| crystal | space group | theory | average vacancy-set energy [eV] |
|---|---|---|---|
| LaZrPd₆ | P4/mmm | DFT (r2SCAN) | 1.19 |